Calculated properties

According to HISS+SOC, La2Pd2Cu (No. 71) has a calculated band gap E_g of 0.00 eV.
At the HSE06 level, a (100)-oriented surface of CsRbBi2S4 (No. 5) (7.8 Å thick film) shows a calculated band gap E_g of 2.50 eV.
At the HISS level, a (10-11)-oriented surface of W7Cr6 (No. 166) (4.1 Å thick film) shows a calculated band gap E_g of 0.00 eV.
According to PBEsol, Ti4Zn2AlGa5 (Cm) has a calculated band gap E_g of 0.00 eV.